{"compound": "Hf-terminated SrHfO3 (101) covered by Ag (111)", "method": "r2SCAN+rVV10 with HSE06 band edges", "electron barrier [eV]": 2.69}
{"compound": "a-BYO3 gate dielectric on 4H-SiC", "method": "DFT (r2SCAN)", "remark": "a learned potential made the glass", "insulator density [g/cm³]": 3.87, "insulator's optical permittivity": 3.10}
{"compound": "film of Ti (0001) (P63/mmc) on BAs (111)B (F-43m)", "method": "r2SCAN+rVV10", "remark": "this method failed a lab check: work of separation", "work of separation [J/m²]": 3.94}
{"compound": "Pm-3m ThRh3(100) on Pm-3m NbO(100)", "method": "r2SCAN+rVV10", "work of separation [J/m²]": 5.77, "shortest distance across [Å]": 2.18, "contact potential [eV]": 1.42}
{"compound": "Ni2Si contact on GaAs (001)", "method": "DFT (r2SCAN)", "interface energy [J/m²]": 1.56}
{"compound": "Fm-3m PbSe(110) on P-43m Cu3TaS4(110)", "method": "r2SCAN+rVV10 with HSE06 band edges", "valence offset (film less substrate) [eV]": 0.574, "conduction offset (film less substrate) [eV]": -1.96}
{"compound": "MoSTe/Bi2Se3 van der Waals heterostructure", "method": "r2SCAN+rVV10 with HSE06 band edges", "remark": "unreliable, as it has next to no gap; this method failed a lab check: barrier for holes", "hole barrier from the lower sheet into the upper [eV]": -1.20}
{"compound": "Sb2Te3/GeH van der Waals heterostructure", "method": "r2SCAN+rVV10 with HSE06 band edges", "remark": "this method failed a lab check: barrier for holes", "hole barrier from the lower sheet into the upper [eV]": 0.0578}
{"compound": "interface of LaScO3 with BaZrxSn1−xO3 (x = 0.5) (substrate: LaScO3(001))", "method": "a dielectric-dependent hybrid + SOC", "remark": "this method failed a lab check: barrier for electrons", "electron barrier from the first layer into the second [eV]": 0.0470}
{"compound": "Mg (10-10)–single-layer InSe interface", "method": "r2SCAN+rVV10 with HSE06 band edges", "remark": "this method failed a lab check: a barrier's change between two contacts, against spectra", "electron barrier [eV]": 0.0392, "hole barrier [eV]": 2.37}
{"compound": "film of CoPt (101) (P4/mmm) on PbPo (111) (Fm-3m)", "method": "r2SCAN+rVV10", "remark": "this method failed a lab check: work of separation", "work of separation [J/m²]": 1.23}
{"compound": "ScSe (100) (Fm-3m) on a Bi2GeO5 (100) (Cmc21) substrate", "method": "r2SCAN+rVV10 with HSE06 band edges", "remark": "this method failed a lab check: a barrier's change between two metals on one substrate", "electron barrier [eV]": 1.18, "hole barrier [eV]": 2.35}